When the gas-phase ion-pair formation e⁻ + Ga(OMe)3 → Ga(OMe)2⁻ + OCH3⁺ (rearranged) + e⁻ is calculated with PBE0-D3(BJ)//ωB97X-D3(BJ) (remark: not checked against measurements), the thermochemical threshold at 0 K is 8.71 eV.
When the intermediate in the aqueous cleavage of the Zr-N bond of Zr(OH)3-NHZr(OH)3 (a cluster model of the oxidised surface of a nitride of Zr) by HF (3 further explicit waters, etchant at 1 mol/L, a path on which the metal first binds the new group; at this point: with the bond whole and a new group other than water on the metal) is calculated with B3LYP-D4/C-PCM, the length of the Zr–N bond to the leaving group is 2.306 Å, the d(Zr–F) of the new bond is 2.011 Å and the entering group–reaction centre–leaving group bond angle is 159 degrees.
When cubic Laves phase LuIr<sub>2</sub> (after r2SCAN structural relaxation) is calculated with LAK, the ρ₀ × λ, isotropic constant electron mean free path is 21.5 ×10⁻¹⁶ Ω m².
We ran r2SCAN on a Mo substitutional on Sn in tetragonal rutile SnO<sub>2</sub> (in the q = +2 charge state) (remark: such values missed their lab check, which had only other elements) and found that its initial-state contribution to the Sn 3d XPS binding-energy shift from the pristine crystal, averaged over 2 atoms 3.2 Å from the defect centre is 1.06 eV and its initial-state contribution to the Sn 3d XPS binding-energy shift from the pristine crystal, averaged over 3 atoms 3.7 Å from the defect centre is 0.68 eV.
We ran r2SCAN on an In atom (neighbours O at 2.03, 2.13, 2.13 and 2.22 Å; nearest metal Ga at 2.93 Å; 2.25 Å from the defect) at an O vacancy (charge +1; the missing O was bonded to 2 In and 1 Ga; nearest metals Ga at 1.9 Å, In at 2.2 Å, In at 2.3 Å, Zn at 2.9 Å and In at 3.7 Å) in amorphous phase of In-Ga-Zn-O with 1:2:1 cation stoichiometry (remark: not checked against measurements; a learned potential made the glass; this method's Ga and In couplings were 30 to 70% too small in two measured radicals; the isotropic part lacks core polarization; this form is never the stable one in HSE06) and found that its a<sub>iso</sub>(¹¹⁵In) is 508 MHz, its principal ¹¹⁵In hyperfine coupling constant of least magnitude is 486 MHz, its intermediate-magnitude principal value of the ¹¹⁵In hyperfine tensor is 488 MHz and its largest-magnitude principal value of the ¹¹⁵In hyperfine tensor is 551 MHz.
When HfO<sub>2</sub> (Pca2₁) doped with Si at 3.12% of the cation sublattice (fully relaxed (zero stress), one Hf<sub>31</sub>SiO<sub>64</sub> SQS realization, single ferroelectric domain, Voigt axes 1 ∥ long lattice vector and 3 ∥ P counted from fluorite) is calculated with LDA (remark: not checked against measurements), the piezoelectric modulus e<sub>33</sub> is -1.56 C/m², the piezoelectric modulus e<sub>31</sub> is -1.69 C/m², the piezoelectric modulus e<sub>32</sub> is -1.50 C/m², the piezoelectric modulus e<sub>15</sub> is -0.31 C/m² and the piezoelectric modulus e<sub>24</sub> is 0.79 C/m².
When an In atom (neighbours O at 2.11, 2.16, 2.19 and 2.29 Å; H at 1.77 Å; nearest metal Zn at 3.12 Å; 1.77 Å from the defect) at interstitial H (charge -1; as H on metal; nearest metals In at 1.8 Å, In at 2.9 Å, Zn at 3.3 Å, In at 3.4 Å and Zn at 3.5 Å) in low-density a-InGaZnO<sub>4</sub> (ρ = 5.24 g/cm³) is calculated with LAK on r²SCAN geometries (remark: such values missed their lab check, which had only other elements; a learned potential made the glass; usually not the lowest form at this charge), the ¹¹⁵In NQCC (C_Q) is -314 MHz and the η (EFG) is 0.75.
When a Si substitutional on O in Pb<sub>2</sub>ZrTiO<sub>6</sub> in R3m (9b site, 1 Ti and 1 Zr neighbors at an average distance of 2.05 Å) is calculated with r²SCAN with HSE06 band edges (remark: a further charge may be stable), the q<sub>max</sub> (stable charge states) is 4 e and the lowest stable charge state q is -2 e.